Computed values

When HfTaAs3O12 in R3c is calculated with r2SCAN shifted to the HSE06 gap, the photon energy hν at the 1 per micron onset of direct absorption is 5.89 eV, the calculated onset energy in excess of the band gap Eg is 0.12 eV, the photon energy hν at the 10 per micron onset of direct absorption is 6.12 eV, the direct contribution to the absorption coefficient at 589 nm is 0.00 per μm and the ideal solar conversion efficiency of a 0.5 micron thick PV cell without phonon-assisted absorption is 0.0 %.